Relaxed structures from a DFT study of chd adsorbed on Ru(0001) precovered with 1.3 cod per nm²

They can include metastable forms and reference structures, such as a clean host or a free molecule. Learned potentials proposed many of the starting structures, and made any amorphous part.

A slab (C22H32Ru100), relaxed in rev-vdW-DF2 with the first 50 atoms held:
154
Lattice="13.5531 0 0 -6.7765 11.7373 0 0 0 25" pbc="T T F"
Ru 0 1.565 6
Ru 2.711 1.565 6
Ru 5.421 1.565 6
Ru 8.132 1.565 6
Ru 10.842 1.565 6
Ru -1.355 3.912 6
Ru 1.355 3.912 6
Ru 4.066 3.912 6
Ru 6.777 3.912 6
Ru 9.487 3.912 6
Ru -2.711 6.26 6
Ru 0 6.26 6
Ru 2.711 6.26 6
Ru 5.421 6.26 6
Ru 8.132 6.26 6
Ru -4.066 8.607 6
Ru -1.355 8.607 6
Ru 1.355 8.607 6
Ru 4.066 8.607 6
Ru 6.776 8.607 6
Ru -5.421 10.955 6
Ru -2.711 10.955 6
Ru 0 10.955 6
Ru 2.711 10.955 6
Ru 5.421 10.955 6
Ru 1.355 0.782 8.138
Ru 4.066 0.782 8.138
Ru 6.777 0.782 8.138
Ru 9.487 0.782 8.138
Ru 12.198 0.782 8.138
Ru 0 3.13 8.138
Ru 2.711 3.13 8.138
Ru 5.421 3.13 8.138
Ru 8.132 3.13 8.138
Ru 10.843 3.13 8.138
Ru -1.355 5.477 8.138
Ru 1.355 5.477 8.138
Ru 4.066 5.477 8.138
Ru 6.777 5.477 8.138
Ru 9.487 5.477 8.138
Ru -2.711 7.825 8.138
Ru 0 7.825 8.138
Ru 2.711 7.825 8.138
Ru 5.421 7.825 8.138
Ru 8.132 7.825 8.138
Ru -4.066 10.172 8.138
Ru -1.355 10.172 8.138
Ru 1.355 10.172 8.138
Ru 4.066 10.172 8.138
Ru 6.777 10.172 8.138
Ru -0.013 1.566 10.267
Ru 2.7 1.568 10.265
Ru 5.436 1.568 10.283
Ru 8.14 1.59 10.268
Ru 10.838 1.563 10.279
Ru -1.34 3.92 10.259
Ru 1.357 3.905 10.272
Ru 4.062 3.91 10.266
Ru 6.794 3.896 10.259
Ru 9.471 3.901 10.259
Ru 8.14 6.241 10.278
Ru -2.71 6.251 10.268
Ru 0.008 6.271 10.28
Ru 2.713 6.281 10.268
Ru 5.423 6.266 10.275
Ru -4.063 8.611 10.256
Ru -1.352 8.616 10.264
Ru 1.375 8.599 10.263
Ru 4.05 8.6 10.277
Ru 6.776 8.618 10.27
Ru -2.716 10.943 10.253
Ru 2.709 10.943 10.284
Ru -5.414 10.955 10.262
Ru -0.005 10.962 10.264
Ru 5.423 10.961 10.265
Ru 6.743 0.72 12.317
Ru 4.07 0.774 12.314
Ru 12.191 0.79 12.315
Ru 2.726 3.123 12.311
Ru 5.397 3.094 12.349
Ru -0.015 3.167 12.319
Ru -1.345 5.494 12.32
Ru 4.08 5.496 12.342
Ru 9.514 5.534 12.324
Ru -2.686 7.796 12.321
Ru -0.067 7.823 12.325
Ru 5.486 7.805 12.322
Ru 8.137 7.789 12.305
Ru -1.368 10.181 12.321
Ru 1.353 0.825 12.392
Ru 9.493 0.777 12.355
Ru 10.887 3.137 12.357
Ru 1.32 5.485 12.381
Ru 6.821 5.492 12.357
Ru -4.059 10.107 12.369
Ru 1.318 10.17 12.355
Ru 4.082 10.173 12.363
Ru 6.824 10.164 12.367
Ru 8.135 3.113 12.832
Ru 2.732 7.819 12.839
H 9.739 0.99 14.245
H 10.915 2.939 14.198
H 5.368 3.313 14.196
H 1.621 5.311 14.235
H 3.886 5.319 14.178
H 6.539 5.288 14.228
H 1.469 10.309 14.197
C 6.521 3.136 14.336
C 9.76 3.138 14.327
C 3.476 6.412 14.341
C 1.876 9.213 14.331
H 3.773 10.245 14.275
H 3.78 0.697 14.353
C 9.028 1.888 14.416
C 7.246 4.39 14.403
C 2.027 6.396 14.393
C 3.322 9.198 14.443
C 7.464 10.318 14.444
C 0.495 0.018 14.473
C -4.663 9.876 14.459
C 1.592 0.938 14.569
H 13.037 0.398 14.69
H -4.586 8.805 14.717
H 1.315 1.956 14.867
H 10.224 5.12 14.937
H -0.084 8.636 14.92
H 6.082 1.155 14.961
H 5.408 7.032 14.977
H 6.726 9.719 14.998
C 2.939 0.464 15.081
C 9.63 4.274 15.328
C 0.943 8.527 15.318
C 6.656 2.014 15.353
C 4.376 7.073 15.374
H -2.755 10.346 15.398
C -3.796 10.709 15.405
C 1.244 7.036 15.536
C 8.106 1.577 15.592
C 8.182 4.733 15.558
C 4.009 8.537 15.635
H 8.172 5.825 15.705
H 0.293 6.493 15.652
H 8.128 0.493 15.791
H 4.918 9.101 15.895
H 3.227 1.065 15.966
H 6.169 2.306 16.306
H 10.106 3.982 16.286
H 4.376 6.488 16.316
H 0.955 9.072 16.284
H -4.185 10.568 16.436
H 8.518 2.064 16.493
H 7.772 4.287 16.482
H 1.81 6.884 16.472
H 3.339 8.621 16.509

A slab (C22H32Ru100), relaxed in rev-vdW-DF2 with the first 50 atoms held:
154
Lattice="13.5531 0 0 -6.7765 11.7373 0 0 0 25" pbc="T T F"
Ru 0 1.565 6
Ru 2.711 1.565 6
Ru 5.421 1.565 6
Ru 8.132 1.565 6
Ru 10.842 1.565 6
Ru -1.355 3.912 6
Ru 1.355 3.912 6
Ru 4.066 3.912 6
Ru 6.777 3.912 6
Ru 9.487 3.912 6
Ru -2.711 6.26 6
Ru 0 6.26 6
Ru 2.711 6.26 6
Ru 5.421 6.26 6
Ru 8.132 6.26 6
Ru -4.066 8.607 6
Ru -1.355 8.607 6
Ru 1.355 8.607 6
Ru 4.066 8.607 6
Ru 6.776 8.607 6
Ru -5.421 10.955 6
Ru -2.711 10.955 6
Ru 0 10.955 6
Ru 2.711 10.955 6
Ru 5.421 10.955 6
Ru 1.355 0.782 8.138
Ru 4.066 0.782 8.138
Ru 6.777 0.782 8.138
Ru 9.487 0.782 8.138
Ru 12.198 0.782 8.138
Ru 0 3.13 8.138
Ru 2.711 3.13 8.138
Ru 5.421 3.13 8.138
Ru 8.132 3.13 8.138
Ru 10.843 3.13 8.138
Ru -1.355 5.477 8.138
Ru 1.355 5.477 8.138
Ru 4.066 5.477 8.138
Ru 6.777 5.477 8.138
Ru 9.487 5.477 8.138
Ru -2.711 7.825 8.138
Ru 0 7.825 8.138
Ru 2.711 7.825 8.138
Ru 5.421 7.825 8.138
Ru 8.132 7.825 8.138
Ru -4.066 10.172 8.138
Ru -1.355 10.172 8.138
Ru 1.355 10.172 8.138
Ru 4.066 10.172 8.138
Ru 6.777 10.172 8.138
Ru 0.002 10.955 10.247
Ru 5.431 10.96 10.246
Ru 10.859 1.548 10.274
Ru -0.009 1.556 10.274
Ru 2.701 1.562 10.278
Ru 5.421 1.553 10.273
Ru 8.125 1.562 10.274
Ru -1.36 3.917 10.259
Ru 1.368 3.918 10.267
Ru 4.069 3.912 10.289
Ru 6.767 3.94 10.267
Ru 9.481 3.908 10.27
Ru 5.442 6.249 10.271
Ru 8.112 6.25 10.265
Ru -2.702 6.272 10.266
Ru 0.002 6.263 10.278
Ru 2.696 6.271 10.26
Ru -4.066 8.607 10.287
Ru -1.364 8.613 10.26
Ru 1.338 8.603 10.279
Ru 4.056 8.607 10.28
Ru 6.774 8.59 10.283
Ru -5.419 10.966 10.258
Ru -2.711 10.956 10.271
Ru 2.731 10.963 10.272
Ru 4.107 0.793 12.311
Ru 6.789 0.786 12.322
Ru 9.451 0.827 12.314
Ru 2.716 3.116 12.341
Ru 8.166 3.074 12.316
Ru 10.831 3.123 12.307
Ru -0.017 3.169 12.316
Ru -1.376 5.434 12.303
Ru 1.386 5.49 12.315
Ru -2.699 7.823 12.333
Ru 2.715 7.838 12.317
Ru 5.387 7.864 12.323
Ru 4.088 10.143 12.332
Ru -4.079 10.168 12.308
Ru 1.384 10.195 12.327
Ru 6.789 10.16 12.315
Ru 5.439 3.1 12.37
Ru 9.519 5.429 12.351
Ru 4.037 5.503 12.364
Ru 8.114 7.843 12.373
Ru 1.391 0.803 12.463
Ru 12.189 0.797 12.488
Ru -0.011 7.764 12.459
Ru -1.361 10.213 12.48
Ru 6.784 5.473 12.838
H 5.197 3.314 14.246
H -0.032 3.604 14.212
H 4.026 5.268 14.214
H 9.584 5.659 14.178
H 8.389 7.626 14.248
H 1.662 10.367 14.198
C 1.494 1.98 14.31
H 2.423 2.632 14.343
C 5.177 5.465 14.345
C 8.424 5.466 14.318
H 6.858 9.891 14.322
C 5.912 4.213 14.408
C 7.69 6.712 14.415
C -1.237 8.087 14.384
H 4.456 10.84 14.445
C 5.362 11.497 14.414
C -1.61 9.497 14.524
C 1.827 0.599 14.579
C 11.819 1.145 14.621
H -2.038 7.344 14.563
C 0.128 7.678 14.624
C -0.59 10.499 14.572
H 2.912 0.44 14.693
H 10.741 1.331 14.736
C 0.338 2.765 14.902
H 8.905 3.497 14.95
H 0.266 6.634 14.929
H -2.614 9.719 14.899
C 0.829 10.109 14.949
H -0.901 11.482 14.937
H 4.767 7.462 14.951
C 6.533 10.737 15.006
C 8.301 4.34 15.333
H 2.063 8.362 15.294
C 5.321 6.592 15.354
C 1.001 8.653 15.383
C -0.919 2.104 15.474
C -5.738 11.417 15.499
C 6.857 3.864 15.555
C 6.779 6.99 15.61
H 6.858 2.769 15.682
H -1.589 2.945 15.731
H 0.77 3.409 15.698
H -5.061 10.588 15.772
H 1.165 10.785 15.758
H 6.826 8.058 15.866
H 6.127 10.156 15.862
H 8.767 4.646 16.292
H 4.817 6.317 16.304
H 0.832 0.209 16.447
H -0.675 1.617 16.435
H 6.444 4.287 16.488
H 7.181 6.45 16.484
H 0.738 8.577 16.459

A slab (C22H32Ru100), relaxed in rev-vdW-DF2 with the first 50 atoms held:
154
Lattice="13.5531 0 0 -6.7765 11.7373 0 0 0 25" pbc="T T F"
Ru 0 1.565 6
Ru 2.711 1.565 6
Ru 5.421 1.565 6
Ru 8.132 1.565 6
Ru 10.842 1.565 6
Ru -1.355 3.912 6
Ru 1.355 3.912 6
Ru 4.066 3.912 6
Ru 6.777 3.912 6
Ru 9.487 3.912 6
Ru -2.711 6.26 6
Ru 0 6.26 6
Ru 2.711 6.26 6
Ru 5.421 6.26 6
Ru 8.132 6.26 6
Ru -4.066 8.607 6
Ru -1.355 8.607 6
Ru 1.355 8.607 6
Ru 4.066 8.607 6
Ru 6.776 8.607 6
Ru -5.421 10.955 6
Ru -2.711 10.955 6
Ru 0 10.955 6
Ru 2.711 10.955 6
Ru 5.421 10.955 6
Ru 1.355 0.782 8.138
Ru 4.066 0.782 8.138
Ru 6.777 0.782 8.138
Ru 9.487 0.782 8.138
Ru 12.198 0.782 8.138
Ru 0 3.13 8.138
Ru 2.711 3.13 8.138
Ru 5.421 3.13 8.138
Ru 8.132 3.13 8.138
Ru 10.843 3.13 8.138
Ru -1.355 5.477 8.138
Ru 1.355 5.477 8.138
Ru 4.066 5.477 8.138
Ru 6.777 5.477 8.138
Ru 9.487 5.477 8.138
Ru -2.711 7.825 8.138
Ru 0 7.825 8.138
Ru 2.711 7.825 8.138
Ru 5.421 7.825 8.138
Ru 8.132 7.825 8.138
Ru -4.066 10.172 8.138
Ru -1.355 10.172 8.138
Ru 1.355 10.172 8.138
Ru 4.066 10.172 8.138
Ru 6.777 10.172 8.138
Ru -0.005 10.955 10.245
Ru -0.016 1.541 10.266
Ru 10.859 1.548 10.265
Ru 2.718 1.565 10.272
Ru 5.428 1.552 10.278
Ru 8.131 1.552 10.287
Ru -1.351 3.904 10.257
Ru 1.361 3.902 10.267
Ru 4.072 3.911 10.269
Ru 6.785 3.938 10.276
Ru 9.48 3.907 10.264
Ru 5.436 6.245 10.268
Ru 8.117 6.245 10.27
Ru -2.7 6.268 10.26
Ru 0.006 6.263 10.278
Ru 2.705 6.263 10.253
Ru -4.066 8.602 10.268
Ru -1.359 8.613 10.257
Ru 1.342 8.592 10.278
Ru 4.067 8.604 10.274
Ru 6.78 8.58 10.273
Ru -2.704 10.949 10.263
Ru -5.415 10.958 10.27
Ru 2.736 10.959 10.287
Ru 5.427 10.976 10.262
Ru 4.059 0.81 12.325
Ru 6.777 0.782 12.322
Ru 2.715 3.117 12.324
Ru 5.392 3.066 12.324
Ru 10.889 3.149 12.337
Ru 0.03 3.18 12.315
Ru -1.347 5.435 12.291
Ru 1.366 5.432 12.322
Ru 9.526 5.467 12.342
Ru -2.711 7.813 12.327
Ru 2.715 7.843 12.317
Ru 8.165 7.877 12.317
Ru 4.043 10.108 12.321
Ru 6.803 10.146 12.347
Ru -4.069 10.158 12.306
Ru 1.379 10.169 12.312
Ru 9.484 0.749 12.368
Ru 1.39 0.791 12.37
Ru 8.084 3.107 12.352
Ru 4.037 5.436 12.361
Ru 0.001 7.772 12.444
Ru 5.435 7.816 12.365
Ru -1.369 10.213 12.473
Ru 12.21 0.768 12.835
Ru 6.786 5.456 12.833
H 1.338 0.493 14.244
H 10.655 3.09 14.172
H 9.517 5.261 14.207
H 3.965 5.705 14.183
H 5.156 7.641 14.219
H 7.01 10.25 14.203
H 1.505 10.395 14.238
H 9.547 1.069 14.252
C 11.396 2.19 14.322
H 8.303 3.315 14.251
C 5.126 5.493 14.32
C 8.375 5.467 14.345
C 6.26 11.14 14.345
C 0.2 0.664 14.401
C 10.687 0.93 14.418
C 7.623 4.228 14.429
C 5.871 6.734 14.39
C -1.308 8.059 14.35
H -2.091 7.294 14.519
C -1.713 9.459 14.505
C 0.064 7.676 14.61
C -0.721 10.482 14.595
H -2.735 9.658 14.843
H 0.215 6.63 14.904
H 8.819 7.463 14.926
H 4.631 3.537 14.982
H -0.711 3.608 14.961
H 4.764 9.77 14.983
C 0.696 10.116 14.996
H -1.066 11.455 14.957
C -1.123 2.653 15.336
C 8.243 6.612 15.335
H 1.963 8.392 15.343
C 5.238 4.382 15.351
C 0.893 8.657 15.409
C 5.227 10.697 15.367
C 0.027 1.657 15.547
C 6.68 3.908 15.585
C 6.792 7.054 15.565
C 4.127 11.736 15.609
H 0.969 2.217 15.665
H 6.677 2.817 15.741
H 6.773 8.139 15.752
H 1.001 10.784 15.824
H 3.187 11.217 15.844
H -1.622 2.886 16.299
H 4.772 4.708 16.303
H 8.727 6.339 16.295
H 5.727 10.429 16.32
H 11.14 0.618 16.492
H -0.117 1.085 16.482
H 7.095 4.355 16.506
H 6.378 6.579 16.472
H 0.604 8.553 16.476

A slab (C22H32Ru100), relaxed in rev-vdW-DF2 with the first 50 atoms held:
154
Lattice="13.5531 0 0 -6.7765 11.7373 0 0 0 25" pbc="T T F"
Ru 0 1.565 6
Ru 2.711 1.565 6
Ru 5.421 1.565 6
Ru 8.132 1.565 6
Ru 10.842 1.565 6
Ru -1.355 3.912 6
Ru 1.355 3.912 6
Ru 4.066 3.912 6
Ru 6.777 3.912 6
Ru 9.487 3.912 6
Ru -2.711 6.26 6
Ru 0 6.26 6
Ru 2.711 6.26 6
Ru 5.421 6.26 6
Ru 8.132 6.26 6
Ru -4.066 8.607 6
Ru -1.355 8.607 6
Ru 1.355 8.607 6
Ru 4.066 8.607 6
Ru 6.776 8.607 6
Ru -5.421 10.955 6
Ru -2.711 10.955 6
Ru 0 10.955 6
Ru 2.711 10.955 6
Ru 5.421 10.955 6
Ru 1.355 0.782 8.138
Ru 4.066 0.782 8.138
Ru 6.777 0.782 8.138
Ru 9.487 0.782 8.138
Ru 12.198 0.782 8.138
Ru 0 3.13 8.138
Ru 2.711 3.13 8.138
Ru 5.421 3.13 8.138
Ru 8.132 3.13 8.138
Ru 10.843 3.13 8.138
Ru -1.355 5.477 8.138
Ru 1.355 5.477 8.138
Ru 4.066 5.477 8.138
Ru 6.777 5.477 8.138
Ru 9.487 5.477 8.138
Ru -2.711 7.825 8.138
Ru 0 7.825 8.138
Ru 2.711 7.825 8.138
Ru 5.421 7.825 8.138
Ru 8.132 7.825 8.138
Ru -4.066 10.172 8.138
Ru -1.355 10.172 8.138
Ru 1.355 10.172 8.138
Ru 4.066 10.172 8.138
Ru 6.777 10.172 8.138
Ru 10.824 1.568 10.246
Ru 0.017 1.549 10.261
Ru 2.695 1.555 10.262
Ru 5.428 1.565 10.259
Ru 8.132 1.558 10.27
Ru -1.348 3.908 10.263
Ru 1.352 3.896 10.275
Ru 4.064 3.914 10.275
Ru 6.788 3.913 10.266
Ru 9.476 3.904 10.275
Ru 8.121 6.25 10.264
Ru -2.704 6.259 10.267
Ru 0.009 6.289 10.27
Ru 2.707 6.259 10.278
Ru 5.405 6.263 10.263
Ru -4.076 8.611 10.264
Ru -1.33 8.599 10.26
Ru 1.342 8.591 10.262
Ru 4.083 8.617 10.263
Ru 6.777 8.586 10.272
Ru -2.717 10.944 10.269
Ru 0.004 10.944 10.277
Ru 2.719 10.949 10.266
Ru -5.422 10.976 10.277
Ru 5.425 10.952 10.266
Ru 4.069 0.724 12.334
Ru 6.787 0.747 12.319
Ru 9.507 0.742 12.32
Ru 2.665 3.14 12.347
Ru 5.412 3.124 12.341
Ru 10.903 3.125 12.327
Ru -0.035 3.163 12.313
Ru -1.366 5.417 12.31
Ru 4.056 5.484 12.325
Ru 9.503 5.522 12.324
Ru 8.159 7.812 12.318
Ru 5.416 7.861 12.32
Ru -4.065 10.127 12.314
Ru 1.388 10.227 12.321
Ru 4.065 10.174 12.315
Ru 12.161 0.793 12.351
Ru 1.343 5.456 12.358
Ru 6.775 5.503 12.419
Ru -2.731 7.802 12.352
Ru 2.756 7.835 12.36
Ru 6.794 10.132 12.374
Ru -1.31 10.179 12.354
Ru 8.137 3.105 12.474
Ru 1.35 0.764 12.829
Ru 0.003 7.811 12.833
H 9.6 3.937 13.28
H 12.104 0.549 14.189
H 4.091 0.947 14.183
H 2.87 2.945 14.229
H 2.77 7.596 14.203
H -2.767 8.075 14.185
H -1.556 10.021 14.218
H 6.5 10.342 14.242
C -0.296 0.756 14.323
C 2.943 0.776 14.335
H 1.561 5.664 14.257
C 1.622 7.813 14.336
C -1.615 7.867 14.332
C 2.204 2.022 14.409
C 5.62 4.753 14.397
C 0.87 6.574 14.425
C -0.866 9.105 14.395
C -6.338 11.243 14.402
C 6.787 2.56 14.475
C 5.542 3.299 14.466
H 4.678 5.307 14.579
C 6.865 5.444 14.591
H 6.731 1.473 14.653
C 8.036 3.218 14.67
H 6.784 6.477 14.949
H 2.118 9.787 14.948
H 8.852 2.592 15.047
H -0.773 2.723 14.968
H 4.679 2.854 14.965
H 8.958 5.143 15.045
H -2.111 5.908 14.978
H -3.389 10.536 14.967
C 7.99 4.636 15.207
C -0.173 1.874 15.345
C 1.508 8.951 15.336
C -1.507 6.752 15.358
C -3.971 11.391 15.354
C 1.273 2.332 15.579
C -0.068 6.276 15.592
C 0.067 9.433 15.558
C -5.416 10.93 15.576
H 0.073 10.525 15.708
H 1.287 3.418 15.762
H -0.078 5.19 15.773
H -5.424 9.842 15.75
H -0.644 1.56 16.298
H 7.839 4.592 16.312
H -1.979 7.069 16.31
H 1.973 8.65 16.297
H -3.494 11.684 16.311
H 1.689 1.862 16.488
H 0.355 6.739 16.502
H -0.357 8.992 16.478
H -5.84 11.395 16.484

A slab (C16H24Ru100), relaxed in rev-vdW-DF2 with the first 50 atoms held:
140
Lattice="13.5531 0 0 -6.7765 11.7373 0 0 0 25" pbc="T T F"
Ru 0 1.565 6
Ru 2.711 1.565 6
Ru 5.421 1.565 6
Ru 8.132 1.565 6
Ru 10.842 1.565 6
Ru -1.355 3.912 6
Ru 1.355 3.912 6
Ru 4.066 3.912 6
Ru 6.777 3.912 6
Ru 9.487 3.912 6
Ru -2.711 6.26 6
Ru 0 6.26 6
Ru 2.711 6.26 6
Ru 5.421 6.26 6
Ru 8.132 6.26 6
Ru -4.066 8.607 6
Ru -1.355 8.607 6
Ru 1.355 8.607 6
Ru 4.066 8.607 6
Ru 6.776 8.607 6
Ru -5.421 10.955 6
Ru -2.711 10.955 6
Ru 0 10.955 6
Ru 2.711 10.955 6
Ru 5.421 10.955 6
Ru 1.355 0.782 8.138
Ru 4.066 0.782 8.138
Ru 6.777 0.782 8.138
Ru 9.487 0.782 8.138
Ru 12.198 0.782 8.138
Ru 0 3.13 8.138
Ru 2.711 3.13 8.138
Ru 5.421 3.13 8.138
Ru 8.132 3.13 8.138
Ru 10.843 3.13 8.138
Ru -1.355 5.477 8.138
Ru 1.355 5.477 8.138
Ru 4.066 5.477 8.138
Ru 6.777 5.477 8.138
Ru 9.487 5.477 8.138
Ru -2.711 7.825 8.138
Ru 0 7.825 8.138
Ru 2.711 7.825 8.138
Ru 5.421 7.825 8.138
Ru 8.132 7.825 8.138
Ru -4.066 10.172 8.138
Ru -1.355 10.172 8.138
Ru 1.355 10.172 8.138
Ru 4.066 10.172 8.138
Ru 6.777 10.172 8.138
Ru 5.428 10.962 10.245
Ru -0.008 1.558 10.277
Ru 2.702 1.56 10.274
Ru 5.422 1.554 10.28
Ru 8.126 1.564 10.271
Ru 10.861 1.556 10.271
Ru -1.362 3.919 10.258
Ru 1.364 3.922 10.261
Ru 4.068 3.911 10.29
Ru 6.767 3.935 10.269
Ru 9.482 3.909 10.274
Ru -2.701 6.266 10.262
Ru -0.001 6.255 10.276
Ru 2.696 6.269 10.268
Ru 5.44 6.253 10.271
Ru 8.117 6.253 10.266
Ru -4.067 8.608 10.282
Ru -1.355 8.607 10.273
Ru 1.352 8.614 10.273
Ru 4.061 8.609 10.279
Ru 6.773 8.592 10.284
Ru -5.422 10.966 10.254
Ru -2.72 10.957 10.275
Ru 0.006 10.95 10.272
Ru 2.717 10.957 10.271
Ru 4.118 0.767 12.326
Ru 6.788 0.752 12.34
Ru 9.443 0.811 12.318
Ru 2.711 3.118 12.337
Ru 8.167 3.073 12.32
Ru 10.832 3.124 12.307
Ru -0.018 3.175 12.325
Ru -1.371 5.493 12.326
Ru 1.367 5.521 12.323
Ru -0.002 7.815 12.341
Ru -2.67 7.852 12.332
Ru 2.687 7.85 12.331
Ru 5.389 7.864 12.325
Ru -4.052 10.148 12.321
Ru -1.359 10.172 12.336
Ru 1.36 10.175 12.338
Ru 4.071 10.152 12.338
Ru 6.786 10.165 12.316
Ru 5.438 3.1 12.371
Ru 9.519 5.433 12.357
Ru 4.039 5.502 12.36
Ru 8.109 7.843 12.378
Ru 1.395 0.802 12.455
Ru 12.184 0.799 12.481
Ru 6.783 5.473 12.825
H 5.205 3.314 14.246
H -0.077 3.629 14.184
H 4.034 5.27 14.209
H 9.6 5.677 14.178
H 8.404 7.629 14.242
C 1.476 2.007 14.293
H 2.403 2.666 14.328
C 5.185 5.466 14.339
C 8.436 5.472 14.308
H 6.889 9.903 14.299
C 5.919 4.215 14.404
C 7.698 6.716 14.404
H 4.457 10.832 14.445
C 5.361 11.492 14.407
C 1.818 0.632 14.578
C 11.81 1.138 14.615
H 2.903 0.48 14.696
H 10.731 1.31 14.735
C 0.31 2.787 14.871
H 8.914 3.499 14.936
H 4.775 7.466 14.939
C 6.544 10.743 14.987
C 8.312 4.343 15.32
C 5.329 6.598 15.344
C -0.934 2.113 15.455
C 6.869 3.868 15.548
C -5.74 11.44 15.49
C 6.788 6.992 15.598
H 6.869 2.774 15.678
H -1.613 2.945 15.712
H 0.734 3.449 15.655
H 6.146 10.143 15.833
H -5.05 10.623 15.765
H 6.838 8.059 15.858
H 8.782 4.647 16.277
H 4.823 6.328 16.292
H 0.814 0.226 16.437
H -0.676 1.637 16.418
H 6.458 4.294 16.48
H 7.191 6.45 16.471
